Compound	Space group	Theory	Formation energy [eV per atom]
La<sub>2</sub>IrIn<sub>8</sub>	No. 123	DFT (PBEsol)	-0.48